compound & space group & case & theory & remark & result \\
\hline
(0001) surface of β-Si$_{3}$N$_{4}$ bearing 6.0 NH$_{2}$ and 6.0 NH per square nanometer & - & band of the Si-N stretch of NH2 bonded to Si (mixed with the motion of the slab's own bonds; 2 modes per cell) at the reacting site after the step N-H* + MoCl5 → N-MoCl4* + HCl, 1.5 nm² surface cell & PBEsol & such values missed their lab check in r2SCAN+rVV10; the product may have lower forms & intensity-weighted mean harmonic frequency 855 cm⁻¹ \\
monoclinic ZrO2 & P21/c & C on O's site next to Ta on Zr's site, charge -1, at a 4-fold site of O, C1 symmetry, local vibrational mode: the only one, mainly a stretch of Ta-C & HSE06 at r2SCAN's lattice & its lab check passed, but had no case like this & harmonic wavenumber ν̃ 894 cm⁻¹ \\
the reaction SiClI3* → SiClI2* + I* on Si-terminated NiSi2(111) & - & - & rev-vdW-DF2 & - & TS Si···I distance (bond cleavage) 2.79 Å; TS imaginary mode frequency with a frozen slab (absolute value) 59 cm⁻¹; Bader charge on the adsorbate in the transition state (net) -0.36 e; ZPVE correction to the forward barrier height -0.03 eV \\
W(110) (clean surface) & - & C atom (in C6H5S; bonded to 2 C and S, and to W of the surface) of reacted PhSH (split into C6H5S (on W) and H (on W)), adsorbed at a surface density of 0.88 × 10¹⁴ per cm² & PBEsol ΔSCF on r2SCAN+rVV10 geometries & its lab check passed, but had no case like this; other products may be lower & C 1s core-level binding energy (CLBE, Fermi-level reference, aligned to one measured peak) 284.53 eV \\